crystal & symmetry & theory & a-axis length [angstrom] & b lattice parameter [angstrom] & lattice constant c [angstrom] & D$_{calc}$ [g/cm^3] & mean nearest-neighbour (NN) spacing [angstrom] \\
\hline
orthorhombic ordered Ba$_{0.5}$Sr$_{0.5}$HfO$_{3}$ & Amm2 & LDA & 8.196 & 5.796 & 5.796 & 8.177 & 2.209 \\